{"formula": "IrBa6O2", "sg": "C2/m, No. 12", "case": "substitutional La on the Ba site (La_Ba) (next to 3 O), 1 in 18", "xc": "HSE06", "substitution energy [eV]": -0.8}
{"formula": "Al5Ga2P7", "sg": "R3m, No. 160", "case": "substitutional As on the P site (As_P) (site 5 of 7), 1 in 21", "xc": "r²SCAN", "substitution energy [eV]": 0.3}
{"formula": "SnPt2Sr5", "sg": "Fmmm, No. 69", "case": "substitutional Zn on the Pt site (Zn_Pt), 1 in 8", "xc": "BEEF-vdW", "remark": "doubtful: it includes the strain energy of another functional's geometry", "substitution energy [eV]": 1.6}
{"formula": "A15 SnNb3", "case": "substitutional Sb on the Nb site (Sb_Nb), 1 in 24", "xc": "HSE06", "substitution energy [eV]": 0.0}
{"formula": "Ga4Zn3PtBa2", "sg": "P-4m2, No. 115", "case": "substitutional Ni on the Pt site (Ni_Pt), 1 in 4", "xc": "PET-OMat-S (machine-learned potential)", "substitution energy [eV]": 1.2}
{"formula": "Ga3In2Sb5", "sg": "F222, No. 22", "case": "substitutional Hg on the Ga site (Hg_Ga) (site 2 of 2), 1 in 9", "xc": "TM", "remark": "doubtful: it includes the strain energy of another functional's geometry", "substitution energy [eV]": 0.8}
{"formula": "GdSeO3Cl", "sg": "Pnma, No. 62", "case": "substitutional P on the O site (P_O) (2-fold site), 1 in 12", "xc": "SevenNet-0 (machine-learned potential)", "substitution energy [eV]": 4.3}
{"formula": "SnLa3O3", "sg": "P-1, No. 2", "case": "substitutional Se on the O site (Se_O) (site 3 of 3), 1 in 12", "xc": "optB88-vdW", "remark": "doubtful: it includes the strain energy of another functional's geometry", "substitution energy [eV]": 3.5}
{"formula": "PdPt3CaB", "sg": "P6/mmm, No. 191", "case": "substitutional In on the Pd site (In_Pd), 1 in 6", "xc": "r2SCAN+SOC", "remark": "doubtful", "substitution energy [eV]": -1.2}
{"formula": "Zr2Be17", "sg": "R-3m, No. 166", "case": "substitutional Ti on the Zr site (Ti_Zr), 1 in 4", "xc": "HSE06", "remark": "doubtful: it includes the strain energy of another functional's geometry", "substitution energy [eV]": 0.6}
{"formula": "In2PAs", "sg": "Cm, No. 8", "case": "substitutional C on the P site (C_P) (site 1 of 4), 1 in 8", "xc": "r2SCAN+D4", "substitution energy [eV]": 3.4}
{"formula": "BaZn3Al4", "sg": "P4/mmm", "case": "Ga substituting for Al, 1 in 16", "xc": "PBEsol", "substitution energy [eV]": -0.1}
{"formula": "D022 Pt3V", "case": "substitutional In on the vanadium site (In_V), 1 in 9", "xc": "r²SCAN", "substitution energy [eV]": 0.9}
{"formula": "Al4La3Ge2", "sg": "C2/m, No. 12", "case": "substitutional Zn on the Ge site (Zn_Ge), 1 in 6", "xc": "HSE06", "substitution energy [eV]": 1.0}
{"formula": "Al3Ga4InSe8", "sg": "P3m1, No. 156", "case": "substitutional Si on the Al site (Si_Al) (site 1 of 3), 1 in 12", "xc": "HSE06+D3(BJ)", "remark": "doubtful: it includes the strain energy of another functional's geometry", "substitution energy [eV]": 2.4}
{"formula": "Ca3PtZn3", "sg": "P-1", "case": "Ag substituting for Pt, 1 in 4", "xc": "PET-OMat-S (machine-learned potential)", "substitution energy [eV]": 1.5}